Calculated properties

Crystal  Symmetry  Case  Theory  Remark  Result
gaseous YOF  -  name: fluorooxoyttrium  binary-encounter-Bethe (BEB) theory on G0W0 levels//ωB97X-D3(BJ)  not checked against measurements  total electron-impact ionization cross section Q_ion(10 eV) 0.215 Å²; total electron-impact ionization cross section Q_ion(12 eV) 0.880 Å²; total electron-impact ionization cross section Q_ion(15 eV) 2.02 Å²; total electron-impact ionization cross section Q_ion(20 eV) 3.71 Å²; total electron-impact ionization cross section Q_ion(30 eV) 5.79 Å²; total electron-impact ionization cross section Q_ion(50 eV) 7.79 Å²
C  Fd-3m  Co on C's site, net spin 2 μB at charge -1 and 3 μB at charge -2  HISS  such values missed their lab check  vertical transition energy for radiative electron capture, initial charge state -1 0.96 eV; vertical defect-to-conduction-band transition energy, initial charge -2 1.45 eV; vertical PL energy, valence band hole captured by the defect at q = -2 4.57 eV; vertical photoionisation energy for hole release from charge state -1 5.06 eV